Mg₅STe₄ in Imm2 by r²SCAN => m_h* (harmonic average over directions) 0.616 m_0
BiO₁₂Ra₂Sb₃ in C2 by GGA-PBEsol (remark: doubtful) => m_h* (harmonic average over directions) 3.046 m_0
GeK₂MgS₄ in C2 by WC => m_h* (harmonic average over directions) 1.747 m_0
TlInF3 in I4/mmm by GGA-PBEsol => m_h* (harmonic average over directions) 2.667 m_0, elastic constant C11 90.05 GPa, elastic constant C12 10.57 GPa, elastic constant C13 30.35 GPa, elastic constant C33 71.07 GPa
SrSnF6 in Fm-3m by SCAN+rVV10 (remark: doubtful) => m_h* (harmonic average over directions) 6.106 m_0
Bi2STeI2 in Pm, sheet, 3 layers by rVV10 => m_h* (harmonic average over directions) 1.051 m_0
cubic N₄Si₃ by GGA-PBEsol (remark: doubtful) => m_h* (harmonic average over directions) 0.764 m_0
BiI₂S₂Sb in Pmn2₁, 2D sheet, 1L by r2SCAN+D3(BJ) (remark: doubtful: the k-points may have missed a band edge, or a crossing of bands) => m_h* (harmonic average over directions) 1.345 m_0
C₃GeSi₂ in Cm by GFN1-xTB (tight binding) => m_h* (harmonic average over directions) 0.895 m_0
KAg3ZrS4 in P-43m by r²SCAN => m_h* (harmonic average over directions) 0.812 m_0, shear modulus (VRH average) 6.28 GPa, Young's modulus (Voigt–Reuss–Hill average) 17.75 GPa, elastic constant C11 57.47 GPa, elastic constant C12 23.13 GPa, elastic constant C44 2.70 GPa
La₂NaS₂Se₂Tl in P2/m by r²SCAN => m_h* (harmonic average over directions) 0.360 m_0, enthalpy of mixing ΔH_mix from the P2/m end members NaLa₂TlSe₄ and NaLa₂TlS₄ 10.55 meV/atom
As₅P₃Zn₄ in P1 by HSE (remark: doubtful) => m_h* (harmonic average over directions) 0.645 m_0
InRhBr6 in C2, sheet, 2 layers by TASK (remark: doubtful) => m_h* (harmonic average over directions) 2.841 m_0
F₈Sn₂Zr in C2/m by r2SCAN+rVV10 => m_h* (harmonic average over directions) 1.073 m_0
half-Heusler ZrPdGe in F-43m by mTASK => m_h* (harmonic average over directions) 0.404 m_0
Ca₂Pb₄S₃Se₃ in Pmmm by LDA (remark: doubtful) => m_h* (harmonic average over directions) 0.255 m_0
AsGa₆In₂P₃Sb₄ in Fmm2 by r²SCAN => m_h* (harmonic average over directions) 0.077 m_0, enthalpy of mixing ΔH_mix from the P4̄m2 end members InGa₃P₂Sb₂ and InGa₃As₂Sb₂ 0.390 meV/atom
Ca₃MgO₂S₂ in Cmmm by GGA-PBEsol => m_h* (harmonic average over directions) 0.686 m_0, shear modulus (VRH average) 51.11 GPa, Young's modulus (Voigt–Reuss–Hill average) 125.2 GPa, highest Γ-point phonon frequency of the simulation cell 484.9 1/cm, Voigt-Reuss-Hill Poisson ratio ν_VRH 0.225, longitudinal acoustic velocity (polycrystalline average) 7.122 km/s
BaCa₃OSb₂ in I4mm by LDA => m_h* (harmonic average over directions) 0.181 m_0, shear modulus (VRH average) 28.16 GPa, Young's modulus (Voigt–Reuss–Hill average) 70.16 GPa, elastic constant C11 100.4 GPa, elastic constant C12 33.45 GPa, elastic constant C13 28.06 GPa
H₃NaO₂ in Pbca by r2SCAN+D3(BJ) (remark: doubtful) => m_h* (harmonic average over directions) 6.756 m_0
InN₂Sc in Pmma by GGA-PBEsol (remark: doubtful) => m_h* (harmonic average over directions) 0.518 m_0
Cl₂I₂MgRb₂ in I4/mmm by GGA-PBEsol => m_h* (harmonic average over directions) 1.004 m_0, shear modulus (VRH average) 8.10 GPa, Young's modulus (Voigt–Reuss–Hill average) 21.05 GPa, elastic constant C11 36.79 GPa, elastic constant C12 15.64 GPa
BaCaH₂Mg₂P₂ in Imma by GGA-PBEsol => m_h* (harmonic average over directions) 0.872 m_0, enthalpy of mixing ΔH_mix from the P4/nmm end members BaMgPH and CaMgPH 10.21 meV/atom
W2S3Te in P2/m, sheet, 2 layers by rVV10 => m_h* (harmonic average over directions) 1.881 m_0